DFT results

SrHf(BO3)2 (space group R-3) / a calculation of Eu²⁺'s light (r2SCAN+U ΔSCF and a learned potential's force constants) / emission linewidth of Eu²⁺ at T = 300 K 234 meV